First-principles data

r2SCAN with half a core hole predicts that an O atom (neighbours Ga at 1.77 Å (which has 4 O), Ga at 1.78 Å (4 O); 1.89 Å from the defect) at an O vacancy (charge +2; the missing O was bonded to 3 Ga; nearest metals Ga at 2.4 Å, Ga at 2.7 Å, Ga at 2.8 Å, Ga at 3.0 Å and Ga at 3.0 Å) in amorphous Ga₂O₃ (convolved with a 1 eV broadening function, energies calibrated on the observed peak of ZnO) (remark: such values missed their lab check; a learned potential made the glass) has a peak energy of the O K-edge absorption (5th of 5 peaks) of 545.4 eV.